Calculated properties

With r²SCAN+rVV10, we obtain for the reaction O-H* + Hf(MeCp)2Me(OMe) → O-Hf(MeCp)2(OMe)* + CH4 (Hf(MeCp)2Me(OMe) = methoxo(methyl)bis(methylcyclopentadienyl)hafnium) on Cu2O(100) with 5.6 bridging OH per nm² (a model of copper's native oxide) (1.43 nm² cell) a Bader charge of the reacting O atom at the transition state of -1.23 e, a Bader charge of the reacting H atom at the transition state of 0.51 e, a Bader charge of the reacting Hf atom at the transition state of 2.35 e and a Bader charge of the reacting C atom at the transition state of -0.45 e.

With r²SCAN+rVV10, we obtain for a C atom (in CH4AlO; bonded to 3 H and Al) of the adsorbed product of the step O-AlMe2* + H2O → O-AlMe(OH)* + CH4 (earlier: AlMe3 monomer binds at O-H and loses Me as CH4) on hydroxylated α-Al2O3(0001) (15.3 bridging OH/nm²) (coverage 0.73 per nm²) (remark: the product may have lower forms) a shortest bond length C-H of 1.09 Å, a longest bond length C-H of 1.10 Å, a bond length C-Al of 1.97 Å and a height above the adsorbate-free surface's top heavy atom of 2.7 Å.

With r²SCAN on HSE06 geometries, we obtain for an O monovacancy (V_{O}) in cassiterite (tin dioxide) (charge +1, spin 1/2, about C2v symmetry, nucleus: Sn with 6 O at 2.05 to 2.12 Å, 3.71 Å from the atom with the most spin) a net spin on the atom (in its Voronoi cell) of 0.013 electrons.

With PBE0-D3(BJ)//ωB97X-D3(BJ), we obtain for the gas-phase dissociative electron attachment e⁻ + Se(vinyl)2 → Se(vinyl)⁻ + C2H3 (remark: not checked against measurements) a thermochemical threshold energy at 0 K of 0.99 eV.